First-principles data

Task: estimate the MACE-MPA-0 (machine-learned potential) result for neutral C at an interstitial site (C_i) in SbAs in R3m, rhombohedral (32-atom supercell, As-rich conditions).
Answer: formation energy 3.05 eV

Task: estimate the DFT (PBE) result for a neutral Li interstitial in hexagonal LiO in P63/mmc (32-atom cell, O-rich).
Answer: formation energy 2.28 eV

Task: estimate the rVV10 result for a neutral Ge antisite on the S site (Ge_S) in ordered GeS0.25Se0.75 in Pm, monoclinic (32-atom cell, μi = μi(pure element)).
Answer: formation energy 2.37 eV

Task: estimate the MACE-MPA-0 (machine-learned potential) result for a neutral Ni vacancy in B2 NiAl in Pm-3m (32-atom cell, Ni-rich).
Answer: formation energy 1.15 eV

Task: estimate the PBE+D3(BJ) result for a neutral Mo interstitial in WMoS4 in P-6m2 (24-atom cell, from the pure elements).
Answer: formation energy 2.32 eV

Q: What does SevenNet-0 (machine-learned potential) give for a neutral O vacancy defect (Vac_O) (next to 6 Mg) in ordered Mg0.8Zn0.2O in C2/m, monoclinic (30-atom cell, μi = μi(pure element))?
A: The formation energy is 7.40 eV.

Task: estimate the rev-vdW-DF2 result for a neutral Cr vacancy defect (Vac_Cr) (site 1 of 2) in CrCl3 in P3212, trigonal (24-atom supercell, Cl-rich conditions).
Answer: formation energy 0.65 eV

Task: estimate the DFT (PBE) result for a neutral O vacancy defect (Vac_O) in MgCr2O4 in I41/amd, tetragonal (28-atom cell, μi = μi(pure element)) (remark: doubtful: it includes the strain energy of another functional's geometry).
Answer: formation energy 5.03 eV

Q: What does DFT (PBE) give for a neutral Mo vacancy (site 1 of 2) in WMo3N4 in P-6m2 (32-atom cell, from the pure elements) (remark: doubtful: it includes the strain energy of another functional's geometry)?
A: The formation energy is 0.59 eV.

Task: estimate the LAK result for a neutral B vacancy defect (Vac_B) in BP in P63/mmc, hexagonal (48-atom supercell, P-rich conditions) (remark: doubtful: it includes the strain energy of another functional's geometry).
Answer: formation energy 4.37 eV

Task: estimate the DFT (PBEsol) result for neutral Li at an interstitial site (Li_i) in hexagonal diamond Si in P63/mmc, hexagonal (36-atom cell, μi = μi(pure element)).
Answer: formation energy 0.07 eV

Q: What does DFT (PBE) give for a neutral Li vacancy defect (Vac_Li) in LiInSnO4 in Pmc21, orthorhombic (28-atom cell, μi = μi(pure element))?
A: The formation energy is 4.68 eV.